Calculated properties

bond-breaking step CH$_{3}$CH(CH$_{3}$)OH* → CH$_{3}$CH(CH$_{2}$)OH* + H* on oxygen-precovered molybdenum (110), 10.7 O nm⁻², 1.12 nm² cell by rev-vdW-DF2 (remark: the layer has a lower arrangement that the search missed; the barrier may be too high, as the path starts above the reactants' lowest state) => C–H distance in the transition state, breaking bond 1.69 Å, imaginary frequency of the transition state (magnitude, rigid slab) 769 cm^-1, net Bader charge on the adsorbate in the activated complex -0.27 e, zero-point vibrational energy correction to the forward reaction barrier -0.14 eV
surface reaction Rh(CH$_{2}$CHCH$_{2}$)$_{3}$(ads) + O(ads) → Rh(CH$_{2}$CHCH$_{2}$)$_{2}$(CH$_{2}$CHCH)(ads) + OH(ads) on Rh(100) by rev-vdW-DF2 (remark: the barrier may be far too high, as the path may not begin at the reactant's lowest pose) => C–H distance in the transition state, breaking bond 1.32 Å, d(H–O) at the transition state for the incipient bond 1.34 Å, imaginary frequency of the transition state (magnitude, rigid slab) 1328 cm^-1, net Bader charge on the adsorbate in the activated complex -0.84 e, zero-point vibrational energy correction to the forward reaction barrier -0.09 eV
reaction NiCp(NO)* → Ni(cyclo[CCHCHCHCH])(NO)* + H* on Ni/Si-terminated NiSi(111) precovered with 5.2 Cl per nm², 1.16 nm² cell by rev-vdW-DF2 (remark: the barrier may be too high, as the path starts above the reactants' lowest state; the layer rearranges into a higher form than its reference, and a lower one may exist; the search may have missed a lower arrangement of the layer) => C–H distance in the transition state, breaking bond 1.61 Å, imaginary frequency of the transition state (magnitude, rigid slab) 1345 cm^-1, net Bader charge on the adsorbate in the activated complex -2.52 e, zero-point vibrational energy correction to the forward reaction barrier -0.22 eV
cleavage of H from cyclo[CCHCH$_{2}$CH$_{2}$CHCHCHCH]*, yielding cyclo[CCHCH$_{2}$CHCHCHCHCH]* and H*, on the (101) facet of Al/Cu-terminated θ-CuAl$_{2}$ by rev-vdW-DF2 (remark: the barrier may be too low, as DFT didn't follow the whole path) => C–H distance in the transition state, breaking bond 1.73 Å, imaginary frequency of the transition state (magnitude, rigid slab) 519 cm^-1, net Bader charge on the adsorbate in the activated complex -1.83 e, zero-point vibrational energy correction to the forward reaction barrier -0.18 eV
cyclo[C(CH)CCCHCH(O)]* + O* → cyclo[C(CH)CCCCH(O)]* + OH* on Ir(100) by rev-vdW-DF2 => C–H distance in the transition state, breaking bond 1.37 Å, d(H–O) at the transition state for the incipient bond 1.29 Å, imaginary frequency of the transition state (magnitude, rigid slab) 1550 cm^-1, net Bader charge on the adsorbate in the activated complex -1.80 e, zero-point vibrational energy correction to the forward reaction barrier -0.13 eV
the reaction CH* → C* + H* on Si-terminated tetragonal WSi2(112) precovered with 12.1 O per nm², 1.24 nm² cell by rev-vdW-DF2 (remark: the surface itself rearranges; the layer rearranges into a higher form than its reference, and a lower one may exist; may include a further rebuilding of the surface) => C–H distance in the transition state, breaking bond 1.90 Å, imaginary frequency of the transition state (magnitude, rigid slab) 296 cm^-1, net Bader charge on the adsorbate in the activated complex -1.87 e, zero-point vibrational energy correction to the forward reaction barrier -0.13 eV
the reaction Ru(acac)2(CO)2* → Ru(CH3C(O)CHC(CH2)O)(acac)(CO)2* + H* on Ru(0001) precovered with 4.4 C2H5 per nm², 1.59 nm² cell, acac: acetylacetonate by rev-vdW-DF2 (remark: the layer rearranges into a higher form than its reference, and a lower one may exist; the search may have missed a lower arrangement of the layer) => C–H distance in the transition state, breaking bond 1.41 Å, imaginary frequency of the transition state (magnitude, rigid slab) 751 cm^-1, net Bader charge on the adsorbate in the activated complex -1.21 e
decomposition of chemisorbed or physisorbed CH$_{2}$NH to surface-bound CHNH and H on Al/Ru-terminated RuAl(110) by rev-vdW-DF2 => C–H distance in the transition state, breaking bond 1.44 Å, imaginary frequency of the transition state (magnitude, rigid slab) 635 cm^-1, net Bader charge on the adsorbate in the activated complex -0.80 e, zero-point vibrational energy correction to the forward reaction barrier -0.08 eV
surface reaction CH$_{3}$CHCHC(CH$_{3}$)O* → CH$_{3}$CCHC(CH$_{3}$)O* + H* over η2-CuAl(001) (Al/Cu termination, b < c < a setting) by rev-vdW-DF2 => C–H distance in the transition state, breaking bond 1.85 Å, imaginary frequency of the transition state (magnitude, rigid slab) 594 cm^-1, net Bader charge on the adsorbate in the activated complex -1.69 e, zero-point vibrational energy correction to the forward reaction barrier -0.17 eV
bond scission in Ta(CH$_{3}$)$_{3}$Cl$_{2}$* yielding Ta(CH$_{2}$)(CH$_{3}$)$_{2}$Cl$_{2}$* + H* on Al-terminated Al$_{3}$Ta(110) after adsorption of an additional 17.2 Al atoms nm⁻², 1.4 nm² cell by rev-vdW-DF2 (remark: the barrier may be too high, as the path starts above the reactants' lowest state; a lower path, on which other bonds change too, may exist) => C–H distance in the transition state, breaking bond 1.62 Å, imaginary frequency of the transition state (magnitude, rigid slab) 1040 cm^-1, net Bader charge on the adsorbate in the activated complex -1.54 e, zero-point vibrational energy correction to the forward reaction barrier -0.18 eV
decomposition of chemisorbed or physisorbed CH$_{3}$C(CH$_{3}$)CH$_{3}$ to surface-bound CH$_{3}$C(CH$_{2}$)CH$_{3}$ and H on Hf/N-terminated HfN(100) by rev-vdW-DF2 => C–H distance in the transition state, breaking bond 1.79 Å, imaginary frequency of the transition state (magnitude, rigid slab) 697 cm^-1, net Bader charge on the adsorbate in the activated complex -0.69 e, zero-point vibrational energy correction to the forward reaction barrier -0.15 eV
CH$_{2}$OH* → CHOH* + H* step on ZrSi$_{2}$(021) with Si termination and axes c < a < b by rev-vdW-DF2 => C–H distance in the transition state, breaking bond 1.61 Å, imaginary frequency of the transition state (magnitude, rigid slab) 1112 cm^-1, net Bader charge on the adsorbate in the activated complex -1.13 e, zero-point vibrational energy correction to the forward reaction barrier -0.17 eV
reaction CH3* → CH2* + H* on Si-terminated IrSi(011) (axes b < a < c) precovered with 8.9 CH3 per nm², 1.57 nm² cell by rev-vdW-DF2 (remark: the layer has a lower arrangement that the search missed) => C–H distance in the transition state, breaking bond 1.68 Å, imaginary frequency of the transition state (magnitude, rigid slab) 561 cm^-1, net Bader charge on the adsorbate in the activated complex -0.19 e, zero-point vibrational energy correction to the forward reaction barrier -0.12 eV
H loss from cyclo[C(CHCH$_{3}$)CHCHCHCH]* to the surface, giving cyclo[C(CCH$_{3}$)CHCHCHCH]* + H*, on Co/Si-terminated CoSi$_{2}$(110) by rev-vdW-DF2 => C–H distance in the transition state, breaking bond 1.89 Å, imaginary frequency of the transition state (magnitude, rigid slab) 524 cm^-1, net Bader charge on the adsorbate in the activated complex -1.47 e, zero-point vibrational energy correction to the forward reaction barrier -0.17 eV
the reaction Ni(CH2CHCH2)2* → Ni(CH2CHCH2)(CH2CCH2)* + H* on Ni-terminated δ-Ni2Si(100) (axes b < a < c) precovered with 2.9 N(CH3)2 per nm², 1.05 nm² cell by rev-vdW-DF2 (remark: the layer rearranges into a higher form than its reference, and a lower one may exist) => C–H distance in the transition state, breaking bond 1.52 Å, imaginary frequency of the transition state (magnitude, rigid slab) 828 cm^-1, net Bader charge on the adsorbate in the activated complex -0.45 e, zero-point vibrational energy correction to the forward reaction barrier -0.14 eV